Task: estimate the PBEsol result for random substitution of silicon by germanium in tungsten silicide (I4/mmm) (3.2 per 100 lattice sites, or 5% of the Si sites).
Answer: typical Ge–Ge NN distance 5.16 Å, typical interatomic distance from germanium to the closest tungsten atom 2.63 Å, typical interatomic distance from germanium to the closest silicon atom 2.62 Å, typical W–W NN distance 3.20 Å, typical interatomic distance from tungsten to the closest silicon atom 2.60 Å and typical Si–Si NN distance 2.59 Å

Q: What does PBEsol give for randomly placed Ge atoms on Si sites in TiSi2 (Fddd) (11.9 per 100 lattice sites, or 18% of the Si sites)?
A: The typical Ge–Ge NN distance is 2.87 Å, the typical interatomic distance from germanium to the closest titanium atom is 2.56 Å, the typical interatomic distance from germanium to the closest silicon atom is 2.56 Å, the typical Ti–Ti NN distance is 3.18 Å, the typical interatomic distance from titanium to the closest silicon atom is 2.54 Å and the typical Si–Si NN distance is 2.51 Å.

Q: What does PBEsol give for random substitution of silicon by germanium in cobalt monosilicide (P2_13) (6.2 per 100 lattice sites, or 12% of the Si sites)?
A: The typical Ge–Ge NN distance is 3.30 Å, the typical interatomic distance from germanium to the closest silicon atom is 2.73 Å, the typical interatomic distance from germanium to the closest cobalt atom is 2.34 Å, the typical Si–Si NN distance is 2.71 Å, the typical interatomic distance from silicon to the closest cobalt atom is 2.30 Å and the typical Co–Co NN distance is 2.68 Å.

Task: estimate the PBEsol result for random substitution of silicon by germanium in nickel monosilicide (Pnma) (3.1 per 100 lattice sites, or 6% of the Si sites).
Answer: typical Ge–Ge NN distance 4.58 Å, typical interatomic distance from germanium to the closest silicon atom 2.70 Å, typical interatomic distance from germanium to the closest nickel atom 2.32 Å, typical Si–Si NN distance 2.65 Å, typical interatomic distance from silicon to the closest nickel atom 2.27 Å and typical Ni–Ni NN distance 2.64 Å

Q: What does PBEsol give for random substitution of silicon by germanium in cobalt disilicide (Fm-3m) (12.1 per 100 lattice sites, or 18% of the Si sites)?
A: The typical Ge–Ge NN distance is 2.73 Å, the typical interatomic distance from germanium to the closest cobalt atom is 2.33 Å, the typical interatomic distance from germanium to the closest silicon atom is 2.67 Å, the typical Co–Co NN distance is 3.73 Å, the typical interatomic distance from cobalt to the closest silicon atom is 2.28 Å and the typical Si–Si NN distance is 2.64 Å.

Q: What does PBEsol give for random substitution of silicon by germanium in nickel disilicide (Fm-3m) (5.8 per 100 lattice sites, or 9% of the Si sites)?
A: The typical Ge–Ge NN distance is 3.82 Å, the typical interatomic distance from germanium to the closest nickel atom is 2.39 Å, the typical interatomic distance from germanium to the closest silicon atom is 2.71 Å, the typical Ni–Ni NN distance is 3.77 Å, the typical interatomic distance from nickel to the closest silicon atom is 2.32 Å and the typical Si–Si NN distance is 2.68 Å.